Simulation summary

According to r2SCAN, an In atom (bonded to 5 O; to 6 O without the defect; 2.70 Å from the defect) at an O vacancy (charge 0; the missing O was bonded to 3 In and 1 Ga; nearest metals Ga at 1.6 Å, In at 1.8 Å, In at 2.6 Å, In at 2.7 Å and Ga at 3.2 Å) in In-Ga-Zn oxide (amorphous, 1:4:1 metal atomic ratio) (remark: not checked against measurements; a learned potential made the glass; with the core hole its sign may differ) has an initial-state In 1s core-level binding energy shift relative to the In average in the defect-free film of 0.33 eV and an In 1s binding energy shift in the initial-state approximation, relative to the same atom without the defect of 0.35 eV.
According to r2SCAN, single-layer SnS-type SnGeSe2 with upper Ge/Se and lower Sn/Se atoms (optimized after seeding polar displacements) (remark: not checked against measurements) has an armchair lattice parameter a_ac of 4.748 angstrom, a lattice period along the zigzag axis of 3.931 angstrom, a thickness measured from the bottom atomic plane to the top atomic plane of 2.78 angstrom, a polar metal displacement (armchair direction) of 0.578 angstrom, a 2D in-plane polarisation of 441 pC/m and an electrostatic potential difference (top vacuum minus bottom vacuum) of -0.387 V.
According to HSE06 ΔSCF on r2SCAN geometries, a metal with a share of the trapped electrons at interstitial H (charge -1; with two electrons trapped on metals) in In-Ga-Zn oxide (amorphous, 2:1:1 metal atomic ratio) (remark: not checked against measurements; a learned potential made the glass; without the cell's charged background, about 0.2 eV higher per unit of positive charge; most sites may ionize in a larger cell; some sites aren't minima in HSE06; most sites include a lasting rearrangement of the glass; most sites are probably less stable than at charge +1) has an In 3d core-level shift (CLS) averaged over 45 In sites and referenced to the mean In binding energy in the defect-free film of -0.46 eV, an In 3d XPS binding-energy shift from the element's average in the defect-free film (lowest of 45 sites occupied by In) of -1.13 eV, an In 3d binding energy minus its mean over In atoms in the defect-free film, highest of 45 sites where the atom in question is In of 0.18 eV, an avg. ΔBE(In 3d) (10 sites bonded to 3 O, vs. mean In BE of the defect-free film) of -0.33 eV, an avg. ΔBE(In 3d) (24 sites bonded to 4 O, vs. mean In BE of the defect-free film) of -0.45 eV and an avg. ΔBE(In 3d) (11 sites bonded to 5 O, vs. mean In BE of the defect-free film) of -0.58 eV.
According to RPBE + harmonic transition-state theory on rescaled r2SCAN geometries and vibrations, Br migration by the interstitial mechanism in TiAl3 (I4/mmm) (at rest Br takes a site of Al and pushes that atom out, in the fastest direction, within the (001) plane, under 1 bar each of HBr and H2, as if the solution stayed dilute and no compound formed) (remark: not checked against measurements; one saddle of the network is mostly a move of host atoms, with an assumed prefactor) has a log10 permeability in atoms/(m·s) at 100 °C of -67.0, a log10 permeability in atoms/(m·s) at 400 °C of -29.7 and a log10 permeability in atoms/(m·s) at 800 °C of -12.3.
At the DD-r2SCAN level, Ti replacing Al next to Sc replacing Al in AlN (aluminum nitride) (energetically preferred configuration in each charge state) (remark: its two charges lie on unlike sites or axes; not checked against measurements) shows an acceptor ionization energy (0/-) of 5.28 eV, a linear pressure coefficient of ε(0/-1) − E_VBM of 14 meV/GPa and a pressure derivative of the (0/-1) level depth below the conduction-band minimum of 30 meV/GPa.
At the r2SCAN on HSE06 geometries level, an O vacancy defect next to an O vacancy defect in zircon (ZrSiO4) (charge +1, spin 1/2, about C2v symmetry, nucleus: Zr with 7 O at 2.05 to 2.25 Å, 3.7 Å from the atom with the most spin, mean of 2 alike) shows an integrated spin magnetization in the atom's Voronoi volume of 0.107 electrons.
At the harmonic transition-state theory on optB88-vdW//rev-vdW-DF2 level, the reaction RhCp(CO)* → Rh(Cp)* + CO* on Rh(111) (remark: the same calculation in rev-vdW-DF2 missed its lab check on barriers; an adsorbate's ring lies on the surface, and has nearly left its metal) shows a log10(k_f/s⁻¹) at 200 °C of 11.4, a log10(k_f/s⁻¹) at 300 °C of 11.8 and a log10(k_f/s⁻¹) at 400 °C of 12.1.
According to optB88-vdW//rev-vdW-DF2, single I atom adsorbed on Ru(0001) with 1.3 preadsorbed C6H5CH2CH3 per nm² (1.59 nm² cell, PhEt: ethylbenzene) (remark: the same calculation in rev-vdW-DF2 missed its lab check on clean surfaces; the clean surface's cell may differ in width) has an adsorption energy difference from the bare surface (positive if weaker) of 0.14 eV.
At the HSE06 on r2SCAN geometries level, an O atom (bonded to 3 In and 1 Ga at 1.92 to 2.42 Å) in amorphous ternary oxide containing indium and gallium in a mole ratio of 2 to 1 (defect-free, melt-quenched sample 7) (remark: such values missed their lab check; a learned potential made the glass; the sign means little, as η is near 1) shows a ¹⁷O QCC (C_Q) of 2.10 MHz.
According to r2SCAN molecular dynamics, one impact of a neutral 35 eV Ar atom on Mo(110), with half a layer of O in threefold hollows (2×1) (incident along the normal, aimed at a point 0.1 Å from the middle of the widest gap between the top atoms, on a line that passes 1.57 Å from Mo 0.1 Å below the top and 1.60 Å from Mo 0.1 Å below the top, slab at 0 K, at the moment of the greatest force on the projectile) (remark: one trajectory, not a mean) has a force F exerted on the projectile of 24.6 eV/Å, a r_NN(projectile–Mo) of 1.77 angstrom, a vertical distance of the projectile below the host's top atom (negative above it) of 0.64 angstrom and a kinetic energy of the projectile of 0.49 eV.
According to HSE06, N replacing O next to N replacing O in MgO (magnesium oxide) (charge +3, spin 1/2, about C2v symmetry, nucleus: O with 6 Mg at 2.09 to 2.12 Å, 2.83 Å from the atom with the most spin) has a Fermi contact hyperfine coupling a_iso of ¹⁷O of 0.71 MHz, a uniaxial hyperfine constant b of the oxygen-17 nucleus (A∥ = a + 2b) of 0.11 MHz, a nuclear quadrupole coupling constant of ¹⁷O of -0.42 MHz, an EFG asymmetry parameter η of 0.14, an integrated spin magnetization in the atom's Voronoi volume of -0.001 electrons and a spin-up minus spin-down p occupation in the atom's PAW sphere of -0.001 electrons.
According to harmonic transition-state theory on RPBE//rev-vdW-DF2, the surface reaction Si2Cl6* → SiCl2SiCl3* + Cl* over Si-terminated CoSi2(111) with a preadsorbed cyclopentadienyl density of 3.4 per nm² (1.49 nm² of surface per periodic cell) (remark: the surface itself rearranges; the search may have missed a lower arrangement of the layer; the barrier may be too low, as DFT didn't follow the whole path; may be too fast, as any rise to the separated fragments isn't counted; the reactant is unbound in this method, so this means little) has a log10(k_f/s⁻¹) at 200 °C of -3.3, a log10(k_f/s⁻¹) at 300 °C of -0.4 and a log10(k_f/s⁻¹) at 400 °C of 1.6.